First-principles data

formula & symmetry & system & theory & result \\
\hline
CeRuSn & C2/m & - & r2SCAN+rVV10 & ΔH_f -0.69 eV/atom \\
Ba4GeP & P4/mmm & Cl substituting for P, 1 in 4 & DFT (r2SCAN) & density of states within about 0.4 eV of the Fermi energy 0.596 states/eV per atom \\
Mn3CrMo2 & R-3m & Ni(Cr), site fraction 1/4 & DFT (r2SCAN) & a-axis lattice constant 4.700 Å; c-axis length 11.54 Å; mean distance between the dopant and its 6 nearest neighbours 2.379 Å; lattice volume change on a per-atom basis -0.461 % \\
InPtCuCe2 & Pmc2_1 & - & DFT (r2SCAN) & alloy formation enthalpy from the P4/mbm parent compounds Ce2Pt2In and Ce2Cu2In -23.26 meV per atom \\